Calculated properties

Within DFT-HSE06, Ca8HfSn15O40 in Cm is found to have a calculated Eg of 3.5 eV.
the CdIn4Sb4S (11-20) surface in #160 was studied in r2SCAN+rVV10, where its ionization energy equals 4.9 eV.
Within RPBE, Ni8GeSi7 in #2 is found to have a RPBE-calculated hydrogen adsorption energy ΔE_H* of -0.35 eV, a RPBE-calculated sulfur adsorption energy ΔE_S* of -1.47 eV and a hydrogen adsorption energy minus sulfur adsorption energy calculated with the RPBE functional of 1.12 eV.
CoPtO2 in R-3m was studied in r2SCAN+rVV10, where its K0 equals 273 GPa.
A sulfur-for-ruthenium substitution in ruthenium(VIII) oxide in #218 was studied in r2SCAN+rVV10, against HSE06's band edges, where its acceptor level above the VBM equals 2.82 eV and its min(ET − EV, EC − ET) for the deepest defect level equals 0.74 eV.
MgZrN2 in #166 was studied in DFT-HSE06, where its calculated Eg equals 2.1 eV.
Within DFT-HSE06, Ba3(BO3)P in #194 is found to have a calculated Eg of 2.3 eV.
Within DFT-r2SCAN, YCu2 in #74 is found to have a degree of current spin polarization (negative when minority-spin dominated) of 0.00 %, a minimum directional plasma frequency of 3.51 eV, a ħω_p (largest principal component) of 5.19 eV, a ρ0λ of 14.1 10⁻¹⁶ Ω m², a best-axis ρλ product of 10.4 10⁻¹⁶ Ω m² and a highest ρλ among the transport axes of 19.1 10⁻¹⁶ Ω m².
Within r2SCAN+rVV10, ZrS3 in P21/m is found to have a density of 3.72 g/cm^3, a ΔE vs. competing phases of -92 meV atom⁻¹ and a crystal binding energy relative to isolated atoms of 5.24 eV/atom. When it is measured, the density is 3.66 g/cm³ (monoclinic, 298 K).
Within r2SCAN+rVV10, PtGaSn in #216 is found to have a volume of 20 Å³/atom.
Within DFT-r2SCAN, PtAgBi2 in #164 is found to have an O adsorption energy (r2SCAN) of 1.141 eV, an OOH adsorption energy (r2SCAN) of 3.59 eV and an E_ads(O) − E_ads(OOH) (r²SCAN) of -2.45 eV.
Pr6SiP4 in #63 was studied in r2SCAN+rVV10 (remark: 4f moments left out; the magnetic order is undecided), where its maximum local magnetic moment equals 0.08 μ_B, its saturation magnetisation μ_0M_s equals 0.03 T and its abs((N_↑ − N_↓)/(N_↑ + N_↓)) at EF equals 3 %.